RPBE gives WCoP (space group Pnma) (slab: large) (remark: +2.29 eV on another face) an adsorption energy of C less that of O by RPBE of 3.22 eV.

RPBE gives Nb6AsSe2 (space group Pnnm) (remark: +3.12 eV on another face) an adsorption energy of C less that of O by RPBE of 2.76 eV.

RPBE gives WMo2B2 (space group P4/mbm) (slab: large) an adsorption energy of C less that of O by RPBE of 3.12 eV.